Relaxed structures from a DFT study of these cases:
- B on Si's site with added H near the interface of HfO2/SiO2 on Si0.75Ge0.25(001) strained to Si
- B on Si's site near the interface of HfO2/SiO2 on Si0.75Ge0.25(001) strained to Si

They can include metastable forms and reference structures, such as a clean host or a free molecule. Learned potentials proposed many of the starting structures, and made any amorphous part.

A periodic cell (BGe22H5Hf33O130Si99, charge -2), relaxed in r2SCAN:
290
Lattice="10.8885 0 0 0 10.8885 0 1.0626 -0.3853 38.1647" pbc="T T T"
O 2.831 2.79 0.062
O 8.293 8.153 0.11
Si 4.037 3.887 0.231
Si 9.461 9.287 0.213
Si 1.589 1.77 0.34
Si 1.979 7.084 0.318
Si 4.05 9.414 0.31
Si 7.191 6.999 0.414
Si 7.486 1.819 0.509
Si 9.128 3.588 0.506
Si 0.216 8.156 1.525
Ge 2.818 0.091 1.573
Si 5.66 2.8 1.621
Ge 5.572 8.195 1.643
Si 8.499 0.064 1.65
Si 3.056 5.527 1.651
Ge 0.06 2.772 1.776
Ge 8.289 5.411 1.75
Si 4.281 1.422 2.974
Ge 1.544 4.233 3.015
Si 9.776 6.813 2.999
Si 1.499 9.547 2.982
Ge 7.003 9.63 2.986
Si 4.319 6.825 3.129
Si 9.754 1.309 3.186
Si 6.901 4.111 3.153
Si 5.595 0.059 4.381
Si 8.333 2.729 4.441
Ge 2.925 2.789 4.405
Si 2.889 8.224 4.373
Ge 8.355 8.171 4.394
Si 0.24 -0.026 4.486
Si 0.189 5.529 4.452
Si 5.638 5.487 4.534
Si 1.577 1.391 5.816
Si 6.962 1.378 5.764
Si 9.724 4.111 5.795
Si 4.234 4.179 5.849
Si 1.568 6.864 5.77
Si 9.72 9.534 5.789
Si 4.274 9.556 5.773
Si 6.97 6.857 5.886
Ge 5.59 2.731 7.144
Si 2.952 0.049 7.162
Ge 8.326 -0.006 7.155
Si 0.224 2.766 7.175
Si 8.392 5.491 7.172
Ge 2.988 5.663 7.248
Si 5.476 8.138 7.238
Ge 11.06 8.162 7.17
B 4.144 7.042 8.332
Si 9.761 1.348 8.528
Ge 7.04 4.073 8.531
Si 1.594 4.164 8.532
Si 6.95 9.494 8.544
Ge 1.586 9.553 8.549
Si 4.291 1.365 8.588
Si 9.722 6.799 8.602
H 4.894 6.267 9.057
Ge 3.065 8.085 9.769
Si 5.692 0.013 9.932
Si 11.047 -0.02 9.904
Si 2.946 2.792 9.887
Si 11.109 5.445 9.945
Si 8.349 8.181 9.924
Ge 8.389 2.67 9.953
Si 5.815 5.259 10.122
Si 1.564 1.378 11.124
Si 4.361 9.5 11.225
Si 9.716 4.105 11.28
Si 1.629 6.814 11.255
Si 7.033 6.814 11.32
Si 9.696 9.525 11.342
Si 7.009 1.326 11.393
Si 4.317 4.037 11.399
Ge 2.975 0.058 12.477
Ge 11.07 2.639 12.535
Si 11.137 8.158 12.638
Si 2.988 5.519 12.676
Ge 8.367 5.458 12.713
Ge 5.671 8.174 12.729
Si 8.344 -0.047 12.79
Si 5.67 2.687 12.785
Ge 1.588 4.047 13.87
Si 1.663 9.565 13.868
Si 4.304 1.268 14.076
Si 9.779 1.295 14.056
Si 9.803 6.832 14.077
Si 7.002 4.074 14.161
Si 4.245 6.879 14.173
Ge 7.041 9.492 14.335
Si 2.657 2.464 15.21
Si 10.957 5.182 15.231
Si 0.557 0.149 15.285
Si 8.734 2.949 15.313
Si 5.861 5.735 15.431
Si 3.264 8.721 15.355
Si 5.056 10.352 15.402
Si 8.28 7.808 15.602
O 1.571 1.355 15.742
O 9.842 4.079 15.804
O 7.091 6.722 15.874
H 0.836 5.764 16.354
O 3.082 3.263 16.569
O 8.197 2.177 16.66
O 11.197 10.23 16.707
H 5.293 -0.102 16.811
O 2.467 8.61 16.832
O 5.141 5.394 16.865
O 8.907 8.045 17.119
Si 1.278 9.342 17.677
Si 2.611 3.346 18.109
O 6.493 3.532 18.06
Si 7.876 2.694 18.154
O 1.087 3.941 18.245
O 10.054 5.885 18.169
Si 5.328 4.634 18.265
Si 9.793 7.475 18.355
O 11.217 8.24 18.395
O 9.242 3.441 18.664
O 2.704 1.875 18.752
O 3.841 4.194 18.78
Si 10.52 4.462 18.808
O 1.966 10.241 18.843
O 7.464 1.476 19.113
O 5.948 5.556 19.45
Si 2.08 0.732 19.689
O 9.005 7.707 19.79
O 0.58 1.259 20.057
O 6.677 10.046 20.129
Si 7.545 0.519 20.399
O 10.736 4.708 20.385
O 9.142 0.229 20.58
O 2.935 0.552 21.045
Si 6.385 5.164 20.961
Si 10.394 1.01 21.211
O 7.829 4.507 21.237
Si 9.197 7.963 21.381
Hf 5.998 8.776 21.459
O 5.281 4.134 21.596
O 6.38 6.633 21.672
O 10.367 8.925 21.745
O 7.098 1.182 21.794
O 3.251 5.731 21.838
Hf 9.717 4.44 21.986
O 4.142 8.205 22.021
O 10.027 2.393 22.053
O 9.322 6.555 22.241
O 7.857 8.543 22.205
O 2.847 3.121 22.329
O 1.546 7.671 22.313
Si 3.89 4.338 22.361
O 11.03 0.255 22.499
Si 3.013 7.165 22.53
O 5.421 10.236 22.724
Hf 3.152 1.02 22.965
O 11.283 4.79 23.307
Hf 0.691 9.214 23.282
O 2.582 9.932 23.439
Hf 7.575 6.617 23.491
Hf 6.599 0.825 23.686
O 4.935 1.94 23.708
O 1.572 1.794 23.894
O 3.844 4.565 24.023
O 6.457 4.992 23.983
Hf 10.426 1.521 24.117
O 8.848 4.85 24.113
O 8.406 1.974 24.159
O 3.345 7.188 24.203
O 5.875 7.599 24.194
Hf 1.84 3.802 24.339
Hf 4.434 9.186 24.285
O 11.453 7.814 24.818
Hf 10.422 6.016 24.89
O 8.722 7.443 24.941
O 10.632 10.585 24.897
Hf 5.03 5.915 25.148
O 6.201 10.131 25.057
O 3.705 0.329 25.19
Hf 7.484 3.588 25.17
O 10.983 3.058 25.419
O 1.371 5.47 25.622
O 6.572 1.663 25.696
Hf 4.512 2.194 25.831
O 2.686 3.01 26.084
O 5.576 4.011 26.111
Hf 2.142 7.308 26.175
O 3.704 8.755 26.187
O 6.686 6.276 26.48
O 3.747 6.017 26.673
O 8.58 9.773 26.68
O 9.787 5.994 26.766
Hf 6.765 -0.246 26.921
Hf 8.285 7.597 26.936
Hf 10.5 10.408 26.95
O 1.441 0.768 27.019
O 1.266 9.113 27.026
Hf 3.02 10.473 27.047
O 7.987 3.756 27.06
O 9.913 1.445 27.195
Hf 0.927 2.706 27.318
O 4.706 0.894 27.498
O 6.505 8.793 27.723
Hf 6.496 4.917 28.044
O 1.924 6.896 28.232
O 9.964 7.953 28.169
O 7.261 1.131 28.352
O 10.374 3.912 28.361
Hf 8.86 2.491 28.527
O 2.216 3.796 28.49
O 4.873 3.717 28.656
Hf 3.377 5.465 28.66
O 8.015 6.172 28.703
Hf 9.946 5.855 28.897
O 5.214 6.401 29.008
O 2.752 9.717 29.023
O 10.605 10.332 29.039
Hf 0.824 8.511 29.133
Hf 5.575 1.887 29.325
O 0.909 1.867 29.514
Hf 5.758 8.33 29.544
O 7.282 3.47 29.551
O 5.396 10.482 29.804
O 3.712 1.506 30.038
O 11.046 6.941 30.272
O 9.26 1.881 30.429
Hf 2.344 2.97 30.359
O 2.881 5.123 30.548
O 7.372 8.207 30.532
Hf 10.883 0.49 30.742
Hf 3.594 10.362 30.667
O 9.522 4.662 30.896
O 4.391 8.473 31.048
O 0.905 9.361 31.049
O 5.834 2.508 31.384
Hf 7.907 3.241 31.54
O 1.937 0.856 31.756
O 1.039 3.683 31.815
Si 10.558 4.499 32.114
Si 7.697 8.406 32.1
O 3.488 3.381 32.227
O 7.058 4.932 32.223
Hf 11.149 7.869 32.3
O 9.864 0.099 32.438
O 2.375 7.212 32.421
O 9.156 7.843 32.367
O 7.448 9.953 32.475
Hf 2.494 5.182 32.62
Si 4.823 2.603 32.664
O 7.786 1.708 32.781
O 11.218 5.81 32.778
O 6.485 7.592 32.915
O 3.199 9.838 32.857
O 4.252 1.117 33.033
Si 8.391 0.252 33.082
Si 2.738 0.478 33.144
O 4.71 5.944 33.094
Hf 4.038 7.952 33.115
O 9.739 3.585 33.216
Si 6.36 5.937 33.243
O 5.428 3.322 33.998
O 11.176 8.727 34.089
O 1.913 0.785 34.46
O 2.431 5.197 34.583
O 8.244 0.071 34.705
O 7.172 5.835 34.654
Si 9.962 3.437 34.879
O 3.402 7.61 34.972
O 11.491 2.886 35.206
O 8.767 2.51 35.41
O 9.623 4.918 35.415
O 9.241 7.47 35.389
O 3.47 2.549 35.467
Si 5.097 2.806 35.532
Si 10.738 8.142 35.523
Si 1.941 1.964 35.587
Si 8.472 6.062 35.62
Si 2.426 6.449 35.607
Si 7.786 1.244 35.721
O 6.174 1.57 35.661
O 11.801 6.974 35.865
O 5.43 3.803 36.777
O 10.802 9.212 36.772
O 1.849 1.274 37.045
O 2.829 5.886 37.077
O 7.856 5.986 37.116
O 8.109 0.782 37.221
H 10.674 3.628 37.342
H 5.758 9.598 37.259
O 3.985 7.944 37.989

A periodic cell (BGe22H5Hf33O130Si99, charge -2), relaxed in r2SCAN:
290
Lattice="10.8885 0 0 0 10.8885 0 1.0626 -0.3853 38.1647" pbc="T T T"
O 2.819 2.74 0.063
O 8.28 8.119 0.109
Si 4.029 3.831 0.243
Si 9.451 9.248 0.216
Si 1.567 1.731 0.331
Si 1.966 7.021 0.311
Si 4.036 9.356 0.285
Si 7.162 6.976 0.403
Si 7.478 1.78 0.506
Si 9.11 3.55 0.495
Ge 2.787 0.02 1.529
Si 0.205 8.105 1.518
Si 5.645 2.728 1.63
Si 8.488 0.027 1.652
Ge 8.239 5.366 1.716
Si 3.051 5.479 1.651
Ge 5.562 8.175 1.652
Ge 10.934 2.744 1.769
Si 4.267 1.303 2.941
Ge 1.541 4.186 3.016
Si 9.734 6.755 2.961
Si 1.492 9.495 2.979
Ge 7 9.595 3.004
Si 6.879 4.069 3.146
Si 4.312 6.789 3.126
Si 9.746 1.279 3.182
Ge 2.914 2.677 4.348
Si 5.581 -0.008 4.422
Si 8.321 2.7 4.436
Si 0.147 5.485 4.419
Ge 8.352 8.126 4.396
Si 2.903 8.194 4.39
Si 5.633 5.468 4.535
Si 0.237 10.824 4.478
Si 4.244 4.046 5.744
Si 1.49 6.857 5.707
Si 1.573 1.34 5.819
Si 6.952 1.36 5.769
Si 9.713 4.078 5.793
Si 9.723 9.503 5.788
Si 6.971 6.828 5.907
Si 4.291 9.47 5.853
Ge 2.706 5.309 6.953
Ge 8.33 -0.016 7.144
Si 2.965 0.027 7.176
Ge 5.614 2.736 7.166
Si 11.077 2.707 7.168
Si 8.399 5.466 7.181
Ge 11.076 8.158 7.189
Si 5.566 8.09 7.373
H 3.801 6.236 8.064
Si 9.72 1.347 8.537
Si 4.298 1.373 8.593
Si 1.51 4.069 8.557
Ge 6.955 4.183 8.578
Si 9.729 6.8 8.605
Ge 1.638 9.513 8.576
Si 6.996 9.52 8.578
B 4.541 7.001 8.783
Si 5.71 0.045 9.945
Si 11.077 -0.007 9.903
Ge 8.355 2.73 9.945
Si 2.982 2.823 9.902
Si 5.587 5.669 9.883
Ge 3.16 8.099 9.888
Si 11.124 5.473 9.954
Si 8.387 8.203 9.956
Si 1.58 1.414 11.122
Si 9.728 4.129 11.28
Si 4.36 4.19 11.307
Si 1.641 6.838 11.283
Si 7.017 6.845 11.297
Si 4.393 9.571 11.287
Si 7.021 1.367 11.399
Si 9.736 9.556 11.354
Ge 2.984 0.128 12.504
Ge 11.082 2.671 12.537
Si 5.68 2.779 12.734
Si 3.005 5.548 12.695
Ge 8.375 5.494 12.697
Si 11.154 8.189 12.658
Si 8.366 -0.009 12.795
Ge 5.718 8.215 12.751
Ge 1.59 4.084 13.878
Si 1.675 9.612 13.876
Si 9.796 1.335 14.065
Si 4.317 1.367 14.062
Si 9.796 6.865 14.074
Si 7.013 4.119 14.154
Si 4.268 6.929 14.185
Ge 7.066 9.543 14.356
Si 2.663 2.512 15.224
Si 10.949 5.218 15.233
Si 0.572 0.188 15.299
Si 8.736 2.987 15.315
Si 5.874 5.775 15.441
Si 3.291 8.79 15.351
Si 5.083 10.448 15.39
Si 8.288 7.846 15.617
O 1.599 1.382 15.756
O 9.843 4.114 15.817
O 7.105 6.756 15.897
H 0.832 5.812 16.347
O 3.084 3.309 16.583
O 8.191 2.212 16.657
O 11.212 10.262 16.717
H 5.306 -0.002 16.801
O 2.505 8.67 16.831
O 5.157 5.412 16.871
O 8.931 8.081 17.125
Si 1.301 9.375 17.68
Si 2.613 3.38 18.123
O 6.483 3.536 18.082
Si 7.876 2.712 18.158
O 10.061 5.911 18.172
O 1.085 3.967 18.251
Si 5.332 4.655 18.273
Si 9.815 7.503 18.358
O 11.247 8.257 18.386
O 9.238 3.468 18.664
O 2.71 1.908 18.761
O 3.841 4.232 18.793
Si 10.519 4.486 18.813
O 1.98 10.27 18.851
O 7.484 1.48 19.107
O 5.959 5.578 19.454
Si 2.09 0.761 19.697
O 9.027 7.734 19.791
O 0.586 1.281 20.061
O 6.686 10.056 20.129
Si 7.555 0.529 20.399
O 10.734 4.726 20.39
O 9.152 0.239 20.586
O 2.946 0.574 21.05
Si 6.389 5.177 20.966
Si 10.402 1.024 21.215
O 7.832 4.517 21.241
Si 9.204 7.978 21.387
Hf 6.003 8.788 21.459
O 5.283 4.147 21.595
O 6.384 6.645 21.677
O 7.102 1.193 21.792
O 3.253 5.742 21.837
O 10.37 8.941 21.757
Hf 9.72 4.452 21.993
O 4.148 8.215 22.023
O 10.032 2.405 22.058
O 9.325 6.567 22.241
O 7.86 8.555 22.207
O 2.849 3.133 22.332
O 1.551 7.683 22.312
Si 3.892 4.35 22.362
O 11.044 0.269 22.5
Si 3.017 7.176 22.53
O 5.426 10.246 22.724
Hf 3.158 1.032 22.972
O 11.288 4.801 23.311
Hf 0.698 9.225 23.288
O 2.589 9.942 23.44
Hf 7.579 6.627 23.495
Hf 6.604 0.834 23.686
O 4.941 1.951 23.711
O 1.577 1.805 23.9
O 3.847 4.577 24.022
O 6.461 5.001 23.984
Hf 10.431 1.529 24.12
O 8.852 4.858 24.113
O 8.409 1.982 24.159
O 3.348 7.198 24.204
O 5.88 7.607 24.199
Hf 1.846 3.811 24.343
Hf 4.439 9.195 24.287
O 11.458 7.82 24.819
Hf 10.426 6.022 24.894
O 8.726 7.45 24.945
O 10.634 10.59 24.896
Hf 5.035 5.923 25.149
O 6.207 10.139 25.055
O 3.71 0.335 25.192
Hf 7.486 3.594 25.171
O 10.984 3.068 25.42
O 1.375 5.476 25.627
O 6.576 1.669 25.698
Hf 4.517 2.199 25.835
O 2.69 3.016 26.086
O 5.58 4.017 26.11
Hf 2.147 7.314 26.176
O 3.709 8.762 26.189
O 6.69 6.278 26.482
O 3.75 6.022 26.673
O 8.583 9.773 26.682
O 9.787 5.994 26.769
Hf 6.769 -0.245 26.921
Hf 8.286 7.598 26.94
Hf 10.502 10.41 26.949
O 1.442 0.771 27.016
O 1.268 9.115 27.027
Hf 3.022 10.478 27.05
O 7.988 3.757 27.061
O 9.913 1.447 27.192
Hf 0.926 2.708 27.317
O 4.711 0.892 27.5
O 6.504 8.795 27.723
Hf 6.496 4.915 28.044
O 1.929 6.898 28.232
O 9.963 7.95 28.174
O 7.263 1.129 28.353
O 10.374 3.911 28.363
Hf 8.861 2.49 28.528
O 2.214 3.794 28.49
O 4.872 3.714 28.652
Hf 3.376 5.463 28.657
O 8.013 6.169 28.705
Hf 9.943 5.852 28.9
O 5.213 6.398 29.007
O 2.751 9.718 29.024
O 10.605 10.331 29.036
Hf 0.823 8.509 29.134
Hf 5.575 1.885 29.325
O 0.905 1.864 29.511
Hf 5.753 8.327 29.542
O 7.279 3.465 29.55
O 5.396 10.479 29.806
O 3.71 1.503 30.034
O 11.047 6.936 30.272
O 9.259 1.877 30.429
Hf 2.341 2.965 30.356
O 2.881 5.117 30.544
O 7.367 8.198 30.527
Hf 10.881 0.486 30.739
Hf 3.595 10.359 30.669
O 9.516 4.657 30.896
O 4.388 8.469 31.05
O 0.898 9.356 31.048
O 5.83 2.501 31.386
Hf 7.903 3.234 31.539
O 1.933 0.85 31.751
O 1.033 3.678 31.811
Si 10.552 4.493 32.115
Si 7.689 8.398 32.095
O 3.483 3.373 32.225
O 7.046 4.924 32.211
Hf 11.142 7.863 32.3
O 9.86 0.089 32.432
O 2.367 7.207 32.419
O 9.149 7.836 32.364
O 7.44 9.946 32.466
Hf 2.488 5.175 32.613
Si 4.817 2.595 32.664
O 7.783 1.699 32.779
O 11.211 5.805 32.777
O 6.477 7.584 32.91
O 3.192 9.83 32.859
O 4.245 1.108 33.029
Si 8.386 0.241 33.076
Si 2.731 0.47 33.141
O 4.7 5.936 33.085
Hf 4.027 7.943 33.119
O 9.731 3.579 33.216
Si 6.35 5.929 33.232
O 5.418 3.309 34.003
O 11.169 8.716 34.091
O 1.9 0.777 34.452
O 2.421 5.173 34.573
O 7.162 5.821 34.641
O 8.241 0.052 34.697
Si 9.95 3.423 34.88
O 3.393 7.582 34.975
O 11.482 2.876 35.202
O 8.76 2.489 35.409
O 9.605 4.901 35.421
O 9.231 7.455 35.382
O 3.462 2.529 35.47
Si 5.09 2.781 35.533
Si 10.73 8.123 35.522
O 6.167 1.543 35.649
Si 1.929 1.951 35.584
Si 8.456 6.05 35.613
Si 2.413 6.419 35.603
Si 7.78 1.221 35.716
O 11.791 6.951 35.859
O 5.426 3.76 36.792
O 10.793 9.184 36.777
O 1.828 1.253 37.037
O 2.8 5.832 37.069
O 7.819 5.986 37.1
O 8.098 0.751 37.215
H 5.748 9.533 37.234
H 10.664 3.585 37.333
O 3.999 7.856 37.972

A periodic cell (BGe22H5Hf33O130Si99, charge -2), relaxed in r2SCAN:
290
Lattice="10.8885 0 0 0 10.8885 0 1.0626 -0.3853 38.1647" pbc="T T T"
O 2.86 2.798 0.049
O 8.337 8.154 0.11
Si 4.062 3.902 0.218
Si 9.495 9.297 0.206
Si 1.623 1.774 0.335
Si 2.038 7.102 0.297
Si 4.112 9.423 0.303
Si 7.237 7 0.42
Si 7.516 1.829 0.497
Si 9.164 3.591 0.5
Si 0.284 8.175 1.488
Ge 2.862 0.095 1.562
Si 8.525 0.072 1.641
Si 5.697 2.83 1.592
Si 3.083 5.535 1.648
Ge 5.617 8.197 1.647
Ge 0.094 2.776 1.775
Ge 8.352 5.419 1.754
Si 4.323 1.453 2.943
Ge 1.577 4.236 3.017
Si 9.884 6.817 2.964
Si 1.545 9.549 2.978
Ge 7.042 9.633 2.988
Si 6.934 4.125 3.137
Si 4.351 6.827 3.126
Si 9.782 1.312 3.18
Ge 8.454 8.176 4.335
Si 5.63 0.09 4.359
Si 8.357 2.738 4.429
Ge 2.96 2.791 4.399
Si 2.916 8.211 4.388
Si 0.276 -0.026 4.478
Si 0.253 5.54 4.475
Si 5.656 5.485 4.532
Si 4.293 9.607 5.721
Si 1.603 1.385 5.814
Si 6.988 1.39 5.761
Si 9.741 4.121 5.787
Si 1.64 6.85 5.835
Si 7.087 6.853 5.78
Si 9.76 9.534 5.786
Si 4.259 4.175 5.863
Si 5.829 8.389 6.945
Ge 8.377 0.028 7.139
Si 2.959 0.032 7.172
Ge 5.614 2.728 7.153
Si 0.224 2.757 7.162
Si 8.389 5.476 7.179
Ge 11.078 8.149 7.178
Ge 3.01 5.579 7.351
H 4.907 7.347 8.085
Si 9.753 1.391 8.535
Si 1.554 4.12 8.55
Si 4.286 1.365 8.589
Ge 6.933 4.174 8.567
Si 9.714 6.795 8.602
Ge 1.62 9.505 8.569
Si 7.029 9.565 8.554
B 4.126 6.606 8.803
Si 5.662 0 9.936
Si 11.043 -0.032 9.898
Ge 8.32 2.71 9.938
Si 2.925 2.772 9.907
Si 5.435 5.522 9.886
Ge 3.024 7.986 9.893
Si 8.322 8.159 9.941
Si 11.076 5.431 9.956
Si 1.535 1.365 11.133
Si 6.899 6.791 11.239
Si 4.333 9.485 11.244
Si 9.674 4.096 11.282
Si 1.54 6.793 11.328
Si 9.669 9.524 11.339
Si 6.977 1.325 11.388
Si 4.288 4.09 11.356
Ge 2.934 0.046 12.485
Ge 11.033 2.635 12.542
Si 2.943 5.5 12.7
Ge 8.271 5.453 12.658
Ge 5.656 8.165 12.741
Si 11.059 8.157 12.678
Si 8.313 -0.045 12.788
Si 5.628 2.696 12.761
Ge 1.537 4.043 13.895
Si 1.614 9.562 13.881
Si 4.258 1.28 14.06
Si 9.744 1.292 14.064
Si 9.69 6.816 14.053
Si 6.952 4.073 14.154
Si 4.207 6.877 14.182
Ge 7.01 9.497 14.343
Si 2.618 2.462 15.224
Si 10.875 5.187 15.215
Si 0.522 0.148 15.303
Si 8.682 2.945 15.311
Si 5.814 5.733 15.443
Si 3.234 8.734 15.351
Si 5.024 10.38 15.396
Si 8.225 7.8 15.616
O 1.54 1.349 15.761
O 9.783 4.077 15.81
O 7.029 6.728 15.909
H 0.741 5.82 16.32
O 3.067 3.253 16.578
O 8.149 2.171 16.657
O 11.168 10.223 16.722
H 5.251 -0.07 16.806
O 2.457 8.624 16.837
O 5.097 5.373 16.872
O 8.887 8.033 17.117
Si 1.258 9.337 17.685
Si 2.589 3.337 18.116
O 6.468 3.529 18.074
Si 7.849 2.686 18.157
O 1.063 3.935 18.233
O 10.024 5.872 18.174
Si 5.299 4.627 18.276
Si 9.773 7.464 18.355
O 11.203 8.22 18.388
O 9.221 3.425 18.658
O 2.68 1.864 18.753
O 3.814 4.184 18.796
Si 10.497 4.448 18.806
O 1.94 10.231 18.857
O 7.441 1.465 19.113
O 5.923 5.557 19.453
Si 2.061 0.725 19.697
O 8.99 7.704 19.789
O 0.563 1.257 20.063
O 6.663 10.037 20.131
Si 7.529 0.511 20.4
O 10.722 4.69 20.381
O 9.127 0.224 20.579
O 2.92 0.546 21.05
Si 6.375 5.161 20.96
Si 10.376 1.005 21.215
O 7.821 4.504 21.228
Si 9.19 7.96 21.38
Hf 5.989 8.769 21.464
O 5.276 4.129 21.598
O 6.375 6.63 21.672
O 10.364 8.918 21.737
O 7.086 1.176 21.795
O 3.244 5.725 21.838
Hf 9.707 4.435 21.987
O 4.133 8.2 22.017
O 10.012 2.388 22.057
O 9.315 6.55 22.237
O 7.851 8.54 22.208
O 2.842 3.115 22.331
O 1.538 7.663 22.314
Si 3.885 4.333 22.362
O 11.01 0.248 22.502
Si 3.006 7.16 22.529
O 5.408 10.234 22.725
Hf 3.148 1.015 22.968
O 11.277 4.784 23.304
Hf 0.683 9.209 23.281
O 2.572 9.926 23.44
Hf 7.571 6.615 23.492
Hf 6.593 0.819 23.688
O 4.932 1.939 23.709
O 1.563 1.787 23.891
O 3.839 4.561 24.023
O 6.452 4.989 23.981
Hf 10.418 1.515 24.121
O 8.843 4.846 24.112
O 8.398 1.968 24.16
O 3.34 7.185 24.202
O 5.869 7.597 24.19
Hf 1.834 3.795 24.337
Hf 4.426 9.182 24.286
O 11.448 7.81 24.817
Hf 10.419 6.011 24.888
O 8.719 7.441 24.939
O 10.628 10.578 24.9
Hf 5.026 5.912 25.146
O 6.195 10.127 25.058
O 3.7 0.325 25.187
Hf 7.477 3.583 25.168
O 10.979 3.055 25.419
O 1.368 5.466 25.619
O 6.566 1.659 25.698
Hf 4.508 2.192 25.828
O 2.681 3.005 26.082
O 5.572 4.009 26.11
Hf 2.138 7.304 26.173
O 3.7 8.751 26.187
O 6.685 6.273 26.476
O 3.744 6.014 26.671
O 8.575 9.771 26.679
O 9.785 5.991 26.765
Hf 6.76 -0.248 26.921
Hf 8.283 7.595 26.933
O 1.437 0.764 27.018
O 1.264 9.109 27.025
Hf 10.496 10.402 26.951
Hf 3.016 10.471 27.045
O 7.985 3.753 27.056
O 9.911 1.441 27.193
Hf 0.926 2.703 27.317
O 4.704 0.888 27.496
O 6.502 8.788 27.719
Hf 6.495 4.914 28.042
O 1.922 6.892 28.23
O 9.963 7.953 28.165
O 7.261 1.13 28.35
O 10.374 3.91 28.359
Hf 8.86 2.489 28.525
O 2.216 3.794 28.489
O 4.874 3.714 28.654
Hf 3.376 5.463 28.657
O 8.014 6.171 28.699
Hf 9.946 5.854 28.894
O 5.215 6.397 29.004
O 2.751 9.714 29.02
O 10.604 10.33 29.04
Hf 0.824 8.51 29.131
Hf 5.577 1.886 29.323
O 0.913 1.865 29.512
O 7.284 3.472 29.548
Hf 5.764 8.325 29.542
O 5.399 10.477 29.8
O 3.715 1.502 30.036
O 11.046 6.941 30.269
O 9.264 1.88 30.426
Hf 2.349 2.968 30.356
O 2.886 5.12 30.546
O 7.378 8.203 30.53
Hf 10.888 0.49 30.741
Hf 3.597 10.358 30.663
O 9.526 4.661 30.892
O 4.395 8.468 31.042
O 0.911 9.36 31.046
O 5.839 2.508 31.379
Hf 7.911 3.242 31.537
O 1.941 0.855 31.755
O 1.044 3.681 31.811
Si 10.564 4.497 32.11
Si 7.704 8.406 32.098
O 3.494 3.379 32.225
O 7.07 4.932 32.228
Hf 11.157 7.866 32.297
O 9.87 0.1 32.437
O 2.383 7.209 32.415
O 9.165 7.847 32.366
O 7.453 9.954 32.468
Hf 2.499 5.18 32.618
Si 4.829 2.601 32.66
O 7.79 1.709 32.777
O 11.225 5.808 32.773
O 3.207 9.837 32.85
O 6.494 7.592 32.916
O 4.26 1.115 33.029
Si 8.395 0.252 33.078
Si 2.746 0.475 33.141
O 4.722 5.943 33.098
Hf 4.048 7.949 33.109
O 9.748 3.583 33.212
Si 6.372 5.937 33.249
O 5.44 3.32 33.991
O 11.193 8.723 34.085
O 1.926 0.781 34.461
O 2.437 5.201 34.579
O 8.248 0.071 34.7
O 7.186 5.84 34.661
Si 9.975 3.436 34.875
O 3.409 7.617 34.964
O 11.504 2.882 35.201
O 8.779 2.51 35.406
O 9.639 4.918 35.409
O 9.257 7.472 35.389
O 3.483 2.553 35.459
Si 5.109 2.812 35.526
Si 10.755 8.145 35.522
Si 1.956 1.964 35.586
Si 8.49 6.063 35.623
Si 2.44 6.454 35.602
Si 7.798 1.245 35.719
O 6.186 1.576 35.664
O 11.817 6.977 35.873
O 5.442 3.82 36.761
O 10.821 9.223 36.762
O 1.871 1.278 37.046
O 2.865 5.895 37.066
O 7.889 5.986 37.125
O 8.132 0.782 37.215
H 10.714 3.638 37.34
H 5.833 9.618 37.265
O 4.074 7.935 37.958
